DFT results

| Crystal | Space group | System | Functional | Remark | Result |
|---|---|---|---|---|---|
| BiCdSSe | R3m | - | PET-OMat-S (machine-learned potential) | - | compression modulus 50 GPa |
| HfIn5Rh | P4/mmm | at 2 gigapascals | PBEsol+DMFT | - | calculated E_gap 0.00 eV |
| BiIn | P4/nmm | - | MACE-MPA-0 (machine-learned potential) | - | lowest q = 0 optical phonon frequency ν_opt (minus sign if imaginary) 34.02 cm⁻¹ |
| HfO6Si2 | C2 | - | r²SCAN | - | calculated E_gap 5.79 eV |
| Au2NiPd3 | P4/mmm | FM state | BLYP | - | calculated E_gap 0.00 eV |
| Pb4SnSe2Te3 | Imm2 | +4.5% biaxial strain in the (010) plane | LAK | - | electron band mass 0.24 m₀ |
| Co2Mg4NiRhSb4 | I222 | - | HSE06 | - | magnetic moment per atom 0.34 μB/atom |
| V2Al | I4/mmm | - | HSE06 | - | lowest q = 0 optical phonon frequency ν_opt (minus sign if imaginary) 284.2 cm⁻¹ |
| Au2In4Sn | I4mm | -1.2% uniaxial strain along [001] | r²SCAN | - | lattice parameter along the a axis 3.318 Å; lattice parameter c 29.60 Å; ρ 9.906 g/cc; avg. NN distance r_NN 3.029 Å; minimum first-shell coordination distance d_min of In 2.973 Å; maximum distance from In to its first-shell neighbors 3.711 Å |
| FeGe2Sc2Zn4 | I4/mmm | - | MACE-MPA-0 (machine-learned potential) | - | V/N 17.4 A^3/atom |
| MgNa4Se8Si2Zn | Amm2 | - | HSE12s | - | calculated E_gap 2.23 eV |
| ClFRb | I4/mmm | - | r²SCAN | doubtful | hole effective mass m_h* harmonically averaged over directions 3.725 m₀ |
| FIPb | - | nanosheet | r²SCAN | - | electron band mass 0.31 m₀ |
| GaLaN2 | P3_121 | -3.6% [0001] uniaxial strain | mBJ | doubtful | hole effective mass m_h* harmonically averaged over directions 1.652 m₀ |
| AlCoLa2O6 | R-3 | - | PBEsol+SOC | - | electron band mass 1.41 m₀ |
| Cu2Ge12LaSr | I4/mmm | (100)-plane biaxial strain: +0.5% | r²SCAN | - | V/N 20.7 A^3/atom |